According to LAK on r2SCAN geometries, a Ga atom (neighbours O at 1.84, 1.86 and 1.96 Å; H at 1.55 Å; nearest metal Ga at 3.12 Å; 1.55 Å from the defect) at an O vacancy holding one H (charge 0; as H on metal; the missing O was bonded to 2 Ga and 1 Zn; nearest metals Ga at 1.8 Å, Ga at 1.8 Å, Ga at 3.5 Å, Zn at 3.6 Å and Zn at 3.6 Å) in amorphous Ga-Zn mixed oxide with a molar Ga-to-Zn ratio of 1:1 (remark: a learned potential made the glass; this form is never the stable one in HSE06) has a s-orbital spin population in the atom's PAW sphere of 0.008 electrons, a l = 1 projected spin population in the atom's PAW augmentation sphere of 0.013 electrons and a d spin density integrated over the atom's PAW sphere of 0.011 electrons.
According to r2SCAN on HSE06 geometries, Li on Ga's site next to interstitial Li in β-Ga2O3 (C2/m) (charge 0, spin 1/2, on the Ga site with 4 O at a mean 1.84 Å, about C1 symmetry, nucleus: O with 3 Ga at 1.85 to 1.99 Å, 2.5 Å from the atom with the most spin) (remark: a lower, rearranged state exists) has an e²qQ/h for ¹⁷O of 2.63 MHz and a local spin population from Voronoi analysis of 0.168 electrons.
At the r2SCAN on r2SCAN+rVV10 geometries level, a surface O atom (bonded to O and 4 La; 2.1 Å below the adsorbate-free surface's top heavy atom) beside reacted SF6 (split into F4S (on La) and 2 × F (on La)) on bare hexagonal La2O3(0001) (coverage 0.83 per nm²) (remark: other products may be lower; a little less sure, as it converged slowly) shows a Bader charge of O with the core hole (hole charge included) of -0.44 e.
At the DFT-HSE06 level, P on C's site next to vanadium (V, which isn't a vacancy) on Si's site in 4H-SiC (P63mc) (4H polytype, charge +1, spin 1/2, on the quasi-cubic site of C and the quasi-cubic site of Si, about Cs symmetry, nucleus: Si with 3 C at 1.86 to 1.87 Å and 1 P at 2.17 Å, 3.76 Å from the atom with the most spin, mean of 2 alike) (remark: the isotropic part lacks core polarization) shows an isotropic hyperfine interaction with the ²⁹Si nucleus of -7.56 MHz and a ²⁹Si anisotropic hyperfine parameter b (with A∥ = a + 2b) of -1.05 MHz.